First-principles data

| formula | space group | method | remark | enthalpy of mixing ΔH$_{mix}$ from the P4/mmm end members CrRh and CrIr [meV/atom] |
|---|---|---|---|---|
| Rh$_{3}$IrCr$_{4}$ | I4/mmm | MS-PBEl | doubtful: the cell and its end members may not have kept one structure | -4.726 |